Simulation summary

At the DFT (PBEsol) level, La8Se (No. 189) shows a DOS near E_F (about ±0.2 eV) of 1.422 states/eV per atom.
According to DFT (PBEsol), MnFe2 (No. 69) (applied [001]–[100] shear of +4.5%) has a DOS near E_F (about ±0.2 eV) of 1.197 states/eV per atom, a ⟨v_F⟩ of 2.890 10⁵ m/s, a spin polarization near E_F of 48.88 % and a largest on-site spin moment of 2.184 μB.
At the DFT-LDA level, AlB2-type TaB2 (P6/mmm) shows a DOS near E_F (about ±0.2 eV) of 0.311 states/eV per atom and a ⟨v_F⟩ of 9.205 10⁵ m/s.
According to DFT (r2SCAN), Ba2HfRuO6 (No. 123) (+0.8% biaxial strain parallel to (001)) (remark: not the ground state) has a DOS near E_F (about ±0.2 eV) of 0.224 states/eV per atom, a spin polarization near E_F of -81.82 %, a largest on-site spin moment of 1.577 μB, an elastic strain energy of 1.313 meV/atom and an average in-plane normal stress (+ tensile, − compressive) of 2.235 GPa.
At the AM05 level, ZrTaSi2 (No. 25) (in the unit cell of TiTaSi2) shows a DOS near E_F (about ±0.2 eV) of 0.489 states/eV per atom and a ⟨v_F⟩ of 5.843 10⁵ m/s.
According to DFT-LDA, Sc5N4P (No. 12) (-1.5% axial strain in the [010] direction) has a DOS near E_F (about ±0.2 eV) of 0.086 states/eV per atom.
According to DFT (PBE), Tl3Mg (No. 194) (remark: doubtful) has a DOS near E_F (about ±0.2 eV) of 0.483 states/eV per atom.
According to LAK, molybdenum monophosphide (No. 187) has a DOS near E_F (about ±0.2 eV) of 0.373 states/eV per atom and a ⟨v_F⟩ of 6.305 10⁵ m/s.